NaCaCeF6 [P3]; r²SCAN+U shifted to the HSE06 gap; direct absorption onset at α = 1 μm⁻¹: 5.52 eV; computed absorption onset relative to the band gap: 0.69 eV; direct absorption onset at α = 10 μm⁻¹: 9.36 eV; direct optical absorption coefficient α at λ = 589 nm: 0.00 per μm; ideal solar conversion efficiency of a 0.5 micron thick PV cell without phonon-assisted absorption: 0.0 %
triclinic CaSrAs2O7 [P-1, No. 2]; r²SCAN shifted to the HSE06 gap; direct absorption onset at α = 1 μm⁻¹: 5.97 eV; computed absorption onset relative to the band gap: 0.27 eV; direct absorption onset at α = 10 μm⁻¹: 6.64 eV; direct optical absorption coefficient α at λ = 589 nm: 0.00 per μm; ideal solar conversion efficiency of a 0.5 micron thick PV cell without phonon-assisted absorption: 0.0 %
tetragonal Tm2Ba3O5Cl2 [I4/mmm, No. 139]; r²SCAN shifted to the HSE06 gap (remark: 4f levels left out); direct absorption onset at α = 1 μm⁻¹: 6.14 eV; computed absorption onset relative to the band gap: 0.89 eV; direct absorption onset at α = 10 μm⁻¹: 6.48 eV; direct optical absorption coefficient α at λ = 589 nm: 0.00 per μm; ideal solar conversion efficiency of a 0.5 micron thick PV cell without phonon-assisted absorption: 0.0 %
orthorhombic CeCsSiS4 [Pnma, No. 62]; r²SCAN+rVV10 shifted to the HSE06 gap; direct absorption onset at α = 1 μm⁻¹: 3.44 eV; computed absorption onset relative to the band gap: 0.00 eV; direct absorption onset at α = 10 μm⁻¹: 5.85 eV; direct optical absorption coefficient α at λ = 589 nm: 0.00 per μm; ideal solar conversion efficiency of a 0.5 micron thick PV cell without phonon-assisted absorption: 1.1 %
K3AsS4 [Pnma]; r²SCAN+rVV10 shifted to the HSE06 gap; direct absorption onset at α = 1 μm⁻¹: 3.56 eV; computed absorption onset relative to the band gap: 0.25 eV; direct absorption onset at α = 10 μm⁻¹: 3.74 eV; direct optical absorption coefficient α at λ = 589 nm: 0.00 per μm; ideal solar conversion efficiency of a 0.5 micron thick PV cell without phonon-assisted absorption: 1.0 %
LiAgS [Cmme]; r²SCAN shifted to the HSE06 gap; direct absorption onset at α = 1 μm⁻¹: 3.32 eV; computed absorption onset relative to the band gap: 0.68 eV; direct absorption onset at α = 10 μm⁻¹: 3.81 eV; direct optical absorption coefficient α at λ = 589 nm: 0.00 per μm; ideal solar conversion efficiency of a 0.5 micron thick PV cell without phonon-assisted absorption: 1.6 %
monoclinic NiSbO2Cl [P21/m, No. 11]; r²SCAN+U+rVV10 shifted to the HSE06 gap; direct absorption onset at α = 1 μm⁻¹: 3.53 eV; computed absorption onset relative to the band gap: 0.29 eV; direct absorption onset at α = 10 μm⁻¹: 4.78 eV; direct optical absorption coefficient α at λ = 589 nm: 0.00 per μm; ideal solar conversion efficiency of a 0.5 micron thick PV cell without phonon-assisted absorption: 1.2 %
Na2NiCoF6 [P21/c]; r²SCAN+U shifted to the HSE06 gap; direct absorption onset at α = 1 μm⁻¹: 6.37 eV; computed absorption onset relative to the band gap: 1.26 eV; direct absorption onset at α = 10 μm⁻¹: 6.57 eV; direct optical absorption coefficient α at λ = 589 nm: 0.00 per μm; ideal solar conversion efficiency of a 0.5 micron thick PV cell without phonon-assisted absorption: 0.0 %
scheelite LuNbO4 [I41/a]; r²SCAN shifted to the HSE06 gap; direct absorption onset at α = 1 μm⁻¹: 5.55 eV; computed absorption onset relative to the band gap: 0.20 eV; direct absorption onset at α = 10 μm⁻¹: 5.73 eV; direct optical absorption coefficient α at λ = 589 nm: 0.00 per μm; ideal solar conversion efficiency of a 0.5 micron thick PV cell without phonon-assisted absorption: 0.0 %
triclinic C16H22STi [P-1, No. 2]; r²SCAN+rVV10 shifted to the HSE06 gap; direct absorption onset at α = 1 μm⁻¹: 3.61 eV; computed absorption onset relative to the band gap: 0.02 eV; direct absorption onset at α = 10 μm⁻¹: 3.61 eV; direct optical absorption coefficient α at λ = 589 nm: 0.00 per μm; ideal solar conversion efficiency of a 0.5 micron thick PV cell without phonon-assisted absorption: 0.6 %
KOsF6 [R-3]; r²SCAN shifted to the HSE06 gap; direct absorption onset at α = 1 μm⁻¹: 3.82 eV; computed absorption onset relative to the band gap: 0.00 eV; direct absorption onset at α = 10 μm⁻¹: 3.85 eV; direct optical absorption coefficient α at λ = 589 nm: 0.00 per μm; ideal solar conversion efficiency of a 0.5 micron thick PV cell without phonon-assisted absorption: 0.2 %
rhombohedral PaLaCa2Se6 [R3, No. 146]; r²SCAN+rVV10 shifted to the HSE06 gap; direct absorption onset at α = 1 μm⁻¹: 2.93 eV; computed absorption onset relative to the band gap: 0.07 eV; direct absorption onset at α = 10 μm⁻¹: 3.11 eV; direct optical absorption coefficient α at λ = 589 nm: 0.00 per μm; ideal solar conversion efficiency of a 0.5 micron thick PV cell without phonon-assisted absorption: 5.2 %